DFT results

## CuCdAlTe₃ in #9
DFT (r2SCAN) results
ρ_calc: 5.44 g/cc
E_compound − E_competing phases: 18 meV per atom
atomization energy per atom: 3.02 eV per atom

## Cu2Sb in P4/nmm
DFT (r2SCAN) results
ρ_calc: 8.51 g/cc
E_compound − E_competing phases: 30 meV per atom
electronic density of states at the Fermi level N(E_F): 0.27 per eV per atom
experiment: density = 8.339 g/cm³

## L21 Co₂VSi
DFT (r2SCAN) results
ρ_calc: 7.33 g/cc
E_compound − E_competing phases: -59 meV per atom
atomization energy per atom: 5.16 eV per atom
electronic density of states at the Fermi level N(E_F): 0.67 per eV per atom

## Sc3Te2S2 in R-3m
DFT (r2SCAN) results
ρ_calc: 4.51 g/cc
E_compound − E_competing phases: 122 meV per atom
atomization energy per atom: 4.94 eV per atom
electronic density of states at the Fermi level N(E_F): 0.26 per eV per atom

## V₃N₂ in #31
DFT-PBEsol results
ρ_calc: 6.32 g/cc
E_compound − E_competing phases: 83 meV per atom
electronic density of states at the Fermi level N(E_F): 0.67 per eV per atom

## GeTeS in #14
r2SCAN+D4 results
ρ_calc: 4.24 g/cc
E_compound − E_competing phases: 35 meV per atom
experiment: GeTeS (α): density = 5.1 g/cm³

## Ti₂Rh₆B in #225
DFT (r2SCAN) results
ρ_calc: 9.99 g/cc
E_compound − E_competing phases: -61 meV per atom
atomization energy per atom: 6.07 eV per atom
electronic density of states at the Fermi level N(E_F): 0.56 per eV per atom

## Y4CoGe8 in Cm
DFT (r2SCAN) results
ρ_calc: 6.34 g/cc
E_compound − E_competing phases: -3 meV per atom
atomization energy per atom: 4.71 eV per atom
electronic density of states at the Fermi level N(E_F): 0.41 per eV per atom

## ordered Cd₀.₂₅Zn₀.₇₅O in #156
DFT (r2SCAN) results
ρ_calc: 6.02 g/cc
E_compound − E_competing phases: 55 meV per atom
atomization energy per atom: 3.57 eV per atom

## Nb₂Cr₂C₃ in #166, spin polarization neglected
DFT (r2SCAN) results
ρ_calc: 7.17 g/cc
atomization energy per atom: 6.35 eV per atom
electronic density of states at the Fermi level N(E_F): 0.491 per eV per atom

## CaNb₃O₆ in #71
DFT (r2SCAN) results
ρ_calc: 5.65 g/cc
E_compound − E_competing phases: 12 meV per atom
atomization energy per atom: 6.72 eV per atom

## Sr₃TiNb₄O₁₅ in #7
DFT (r2SCAN) results
ρ_calc: 4.96 g/cc
E_compound − E_competing phases: 39 meV per atom
atomization energy per atom: 6.57 eV per atom